{"formula": "hexagonal ZrTa8AlC6", "sg": "#187", "xc": "DFT-PBE", "density of states within about 0.4 eV of the Fermi level [states/eV per atom]": 0.379}
{"formula": "cubic SrZrO3", "case": "under 5 GPa pressure", "xc": "HSEsol", "theoretical band gap [eV]": 4.83}